Compound, Space group, Case, Method, Remark, γ_surf [J/m²]
MgNiIr5CdB2 (310), Cmmm, nonmagnetic calculation, r²SCAN+U, -, 1.92
Cs2CaSnI6 (cesium calcium tin iodide), P2_1/c, (21-1) facet, r²SCAN+rVV10, -, 0.24
Sc2TaS6 (scandium tantalum sulfide), R-3, (11-26) facet, r²SCAN+D4, perhaps lowered by a distortion, 0.31
Hf-Au compound HfAu2, I4/mmm, (211) facet, r²SCAN, -, 1.57
ordered W0.5Mo0.5Te2 (10-13), P-6m2, -, r²SCAN+rVV10, may be polar, 0.84
YAg4Sn3Te8, R-3m, (11-20) surface, r²SCAN, -, 0.32
BaLa3Sb3, R3c, (13-41) surface, r²SCAN, -, 0.69
diphosphorus pentoxide (0001), P321, another termination, r²SCAN, may be polar, 2.48
InZrF7 (indium zirconium fluoride), P2_1/c, (11-2) facet, r²SCAN, -, 0.57
Bi2WO6, Aea2, (110) surface, r²SCAN, -, 0.65
NiCu16ZnGe6 (nickel copper zinc germanide), Pm, "(101) facet, nonmagnetic calculation", r²SCAN, -, 1.15
Na3LiCd4Al4P8 (-122), P1, -, r²SCAN, -, 0.59